Calculated properties

When tetragonal Al<sub>3</sub>IrMn<sub>2</sub> (space group P4/mmm, No. 123) is calculated with DFT (r2SCAN) (remark: doubtful: it relaxed to a cell whose proportions differ from the given one's by over 8%), the net magnetic moment is 0.89 μB per atom.
We ran DFT (r2SCAN) on tetragonal Nb<sub>3</sub>Al (triniobium aluminide) (space group P4/mmm, No. 123) and found that its density of states within about 0.2 eV of the Fermi level is 0.639 states/eV per atom.
We ran vdW-DF2 on tetragonal AsHfNi<sub>5</sub> (space group P4/mmm, No. 123) (lattice parameters set to TiNi<sub>5</sub>As values) and found that its density of states within about 0.2 eV of the Fermi level is 0.441 states/eV per atom.
When tetragonal Co<sub>2</sub>Ti (space group I4<sub>1</sub>/amd, No. 141) is calculated with DFT (PBEsol), the density of states within about 0.4 eV of the Fermi level is 1.112 states/eV per atom, the spin polarisation near the Fermi level is -5.82 % and the largest spin moment on one atom is 0.106 μB.
We ran DFT (r2SCAN) on Mg4Zn3CdSe8 (space group C2) (+4.5% uniaxial strain along [001]) and found that its volume is 25.5 Å³ per atom.
We ran PET-OMat-S (machine-learned potential) on rhombohedral CsF<sub>6</sub>Tc (space group R-3m, No. 166) ((0001) plane strained biaxially by +1.5%) and found that its energy relative to the unstrained cell is 0.444 meV/atom and its mean in-plane stress, positive in tension is 0.213 GPa.
We ran PET-OMat-S (machine-learned potential) on Sr3Ga2SnGe (space group Imm2) and found that its formation energy is -0.58 eV per atom.
When tetragonal AuIn<sub>2</sub>Ni<sub>5</sub> (space group I4/mmm, No. 139) (lattice parameters set to CoNi<sub>5</sub>In<sub>2</sub> values) is calculated with DFT (r2SCAN), the bulk modulus is 223 GPa.
When tetragonal Ba<sub>4</sub>O<sub>10</sub>Pb<sub>3</sub> (space group I4/mmm, No. 139) is calculated with DFT (r2SCAN), the formation energy is -2.07 eV per atom.
We ran HISS on tetragonal FeLuNO (space group P4/mmm, No. 123) (all spins aligned parallel) and found that its net magnetic moment is 1.00 μB per atom.
When reidite (zirconium(IV) silicate) ((110) plane strained biaxially by +1.5%) is calculated with rigid-ion Morse (force field), the energy relative to the unstrained cell is 6.626 meV/atom and the mean in-plane stress, positive in tension is 6.923 GPa.
We ran r2SCAN50 on orthorhombic O<sub>4</sub>S<sub>3</sub>Y<sub>4</sub> (space group Amm2, No. 38) and found that its computed smallest direct gap is 5.879 eV.